Calculations on AgCuAl2Se4 [I-42m] with DFT-PBEsol yield an elastic constant C13 of 57.89 GPa, an elastic constant C33 of 87.40 GPa, an elastic constant C44 of 29.08 GPa, a Poisson's ratio (Hill average) of 0.352, a longitudinal speed of sound in a polycrystal of 4.442 km/s and a transverse speed of sound in a polycrystal of 2.120 km/s.